Q: What does TASK on r2SCAN geometries give for α-Ga$_{2}$O$_{3}$ (R-3c) with Ti at 3.12% of the Ga positions and a dopant density of 1.3 × 10²¹ /cm³ (periodic array of neutral dopants, at the undoped r2SCAN lattice, site symmetry 1, no spin-orbit coupling) (remark: not checked against measurements; another form is close in energy, and other methods may prefer it)?
A: The mean energy of the lowest minority-spin Ti d level in the conduction band above the valence band edge is 6.22 eV, the bottom of the lowest minority-spin Ti d level in the conduction band, above the valence band edge is 6.11 eV, the E$_{top}$ − E$_{VBM}$ of the lowest minority-spin Ti d resonance in the conduction band is 6.33 eV, the occupancy of the lowest Ti d level in the conduction band, minority spin is 0.0 % and the Ti-projected weight of the lowest spin-minority Ti d state in the conduction band is 80 %.